Calculated properties

Q: What does LDA give for ScSb3Se3Te3 [Cm] (under 2 GPa pressure)?
A: The cell volume per atom is 26.7 Å³/atom.